First-principles data

When H_i–O_P in zincblende GaP (charge +1, spin 1/2, about Cs symmetry, nucleus: Ga with 4 P at 2.35 to 2.36 Å, 3.73 Å from the atom with the most spin, mean of 2 alike) is calculated with HSE06 hybrid DFT (remark: this charge is never the stable one; the isotropic part lacks core polarization), the ⁶⁹Ga A-tensor eigenvalue of least magnitude is 67.6 MHz, the ⁶⁹Ga A-tensor eigenvalue of intermediate magnitude is 69.1 MHz and the largest-magnitude principal value of the ⁶⁹Ga hyperfine tensor is 83.6 MHz.
When Ga_As–B_Ga in zincblende GaAs (charge -1, spin 1/2, about Cs symmetry, nucleus: Ga with 3 As at 2.46 to 2.52 Å and 1 Ga at 2.52 Å, 2.52 Å from the atom with the most spin, mean of 2 alike) is calculated with HSE06 hybrid DFT (remark: the isotropic part lacks core polarization), the ⁶⁹Ga A-tensor eigenvalue of least magnitude is 500 MHz, the ⁶⁹Ga A-tensor eigenvalue of intermediate magnitude is 506 MHz and the largest-magnitude principal value of the ⁶⁹Ga hyperfine tensor is 630 MHz.